{"formula": "bare TiSi2 (001) substrate (C54 phase)", "case": "surface Ti atom (bonded to H and 8 Si; 0.1 Å above the adsorbate-free surface's top heavy atom) beside intact adsorbed SiH4, at a coverage of 0.64/nm²", "xc": "PBEsol ΔSCF on r2SCAN+rVV10 geometries", "remark": "its lab check passed, but had no case like this; the thin slab distorts; the surface is metastable, as it has a lower form", "core-level Ti 2p3/2 binding-energy shift (relative to the substrate's own line) [eV]": 0.53}
{"formula": "bare TiN(100)", "case": "surface Ti atom (bonded to 5 N, and to Cl of the adsorbate; level with the adsorbate-free surface's top heavy atom; one of 4 alike) beside intact adsorbed TaCl5, coverage 0.86 per nm²", "xc": "RPBE ΔSCF on r2SCAN+rVV10 geometries", "remark": "its lab check passed, but had no case like this", "core-level Ti 2p3/2 binding-energy shift (relative to the substrate's own line) [eV]": 0.17}